CrB-type NiHf, partner: GaN(10-10), face: (0 0 1) by r2SCAN+rVV10 → adhesion energy per unit area on GaN(10−10) at the r²SCAN+rVV10 level 3.68 J m-2, ratio of work of adhesion to work of cohesion for the interface with GaN(10−10) (DFT, r2SCAN+rVV10) 0.73, interfacial energy with GaN(10−10) (r2SCAN+rVV10) 0.91 J m-2